First-principles data

When the band of the rock of CH3 bonded to Si (mixed with the antisymmetric Si-C stretch of CH3 bonded to Si; the 2nd highest in wavenumber of 3 such; 2 modes per cell) at the reacting site after the step SiMe3(NMe2) → SiMe3* + NMe2* on bare Si(100), with buckled dimers (p(2×2)) (1.2 nm² cell) is calculated with r2SCAN+rVV10 (remark: the product may have lower forms), the mean harmonic wavenumber weighted by IR intensity is 741 cm-1.
When a complex of a K interstitial defect and a B dopant on a Si site in alpha-quartz SiO₂ (space group P3₂21, No. 154) (charge 0, C1 symmetry, local vibrational mode: the highest of 2, in a phonon gap) is calculated with HSE06 at r2SCAN's lattice (remark: its lab check passed, but had no case like this; the structure may be metastable in r2SCAN), the harmonic wavenumber is 981 cm-1.